Calculated properties

transition-state theory on optB88-vdW//r2SCAN+rVV10 (no better than guessing on published processes) gives the initial uptake of HfCl4 after the inhibitor benzenethiol (100 Pa; a layer with a one-molecule gap in each cell wherever it stays) on bare W(110) versus amorphous Si3N4 with 4.3 NH2 and 4.3 NH per nm² (precursor at 10 Pa) (remark: r2SCAN+rVV10 missed its lab check on sticking probabilities; first steps on ideal surfaces, not a film's selectivity; one patch of a glass that a learned potential made; the slab has a lower form; this approach missed its lab check on selectivity; uptake on Si3N4 may be too high; uptake on W(110) may be too high) a log10 of the uptake rate on W(110) over that on Si3N4 (150 °C) of 0.0, a log10 of the uptake rate on W(110) over that on Si3N4 (250 °C) of 0.0 and a log10 of the uptake rate on W(110) over that on Si3N4 (350 °C) of 6.9.